According to HSE06, substitutional Al on an Hf site near the amorphous HfO2/amorphous Al2O3 interface (2.2 Å into the amorphous HfO2 from interface 2, at a site bonded to 6 O) (remark: one site in one model; involves a charge at which the stack's own anions bond to each other; not converged with the cell's size; this method missed its lab check) has an effective Hubbard correlation energy U of the defect at charge 0 of -0.40 eV.

At the TASK level, an In vacancy near the In-terminated InAs(001)/HfO2 interface (6.7 Å into the InAs from interface 2, the lower cation-terminated (001) face of InAs against HfO2, at a site bonded to 4 As) (remark: one site in one model; the defect moves or rebonds away from this site; the same calculation in HSE06 missed its lab check) shows an effective Hubbard correlation energy U of the defect at charge +2 of -0.90 eV and an effective Hubbard correlation energy U of the defect at charge +1 of 1.36 eV.

According to HSE06, O interstitial near the amorphous HfO2/amorphous InGaZn4O7 interface (0.1 Å into the amorphous HfO2 from interface 2, bonded to 1 O at charge +2, bonded to 2 Hf + 1 In at charge -2) (remark: one site in one model; this method missed its lab check) has an effective Hubbard correlation energy U of the defect at charge +1 of 0.77 eV.

According to r2SCAN, N_Si near the interface of SiO2 with the polar (0001) and (000-1) faces of 4H-SiC (0.6 Å into the 4H-SiC from interface 2, the C face, (000-1), of 4H-SiC against SiO2, at a site bonded to 4 C) (remark: one site in one model; includes a wider rearrangement of the stack; the same calculation in HSE06 missed its lab check) has an effective Hubbard correlation energy U of the defect at charge 0 of 0.64 eV, an effective Hubbard correlation energy U of the defect at charge -1 of 1.69 eV and an effective Hubbard correlation energy U of the defect at charge -2 of -0.13 eV.

At the r2SCAN level, an Al vacancy near the interface of SiO2 on the polar faces of Al0.25Ga0.75N (1.4 Å into the Al0.25Ga0.75N from interface 2, the N face, (000-1), of Al0.25Ga0.75N against SiO2, at a site bonded to 4 N) (remark: one site in one model; the defect moves or rebonds away from this site; includes a wider rearrangement of the stack; the same calculation in HSE06 missed its lab check) shows an effective Hubbard correlation energy U of the defect at charge 0 of -0.48 eV and an effective Hubbard correlation energy U of the defect at charge -1 of 0.64 eV.

According to r2SCAN, V_Ga near the interface of pseudomorphic Al0.25Ga0.75N on GaN(0001) (4.2 Å into the Al0.25Ga0.75N from interface 1, the Ga face, (0001), of GaN against Al0.25Ga0.75N, at a site bonded to 4 N) (remark: one site in one model; the defect moves or rebonds away from this site; not converged with the cell's size; a broken-symmetry spin state; the same calculation in HSE06 missed its lab check) has an effective Hubbard correlation energy U of the defect at charge +2 of -0.76 eV.

According to HISS, an N vacancy near the interface of Si3N4 on the polar faces of GaN (2.2 Å into the amorphous Si3N4 from interface 2, the N face, (000-1), of GaN against Si3N4, at a site bonded to 3 Si) (remark: one site in one model; its rebonding leaves an atom further out short of a bond; not converged with the cell's size; the same calculation in HSE06 missed its lab check) has an effective Hubbard correlation energy U of the defect at charge +1 of 2.34 eV.

At the HISS level, an O vacancy near the interface of HfO2/SiO2 on Si(001) (1.7 Å into the amorphous SiO2 from interface 3, the second interface of SiO2 with HfO2, at a site bonded to 2 Si) (remark: one site in one model; not converged with the cell's size; the same calculation in HSE06 missed its lab check) shows an effective Hubbard correlation energy U of the defect at charge +1 of -1.81 eV.